Computed values

compound  system  functional  remark  result
pre-reaction complex of the gas-phase reaction Al(CH₃)₃ + SiH₃OSiOSiH₃ → Al(Si(CH₃)(OSiH₃)₂)(CH₃)₂  singlet; second reactant: a molecular model of a twofold Si, which is a silylene; surface modeled: silica  PBE0-D3(BJ)//ωB97X-D3(BJ)  not checked against measurements  relative enthalpy at 298 K (vs. separated reactants) -68.7 kJ/mol
pristine α-MoO₃(010)  ligand transfer O* + NbF5 → O-NbF4* + F*, which hands F to a top Mo atom (originally bonded to 6 O), A = 1.29 nm² per surface cell  r²SCAN+rVV10  the slab may be too thin  r(F-Mo) at the TS, bond formed 1.93 angstrom; r(Nb-O) at the TS, bond formed 1.97 angstrom; niobium-fluorine distance in the transition-state geometry, for the bond that breaks 2.71 angstrom; minimum possible magnitude of the TS imaginary frequency 63 cm⁻¹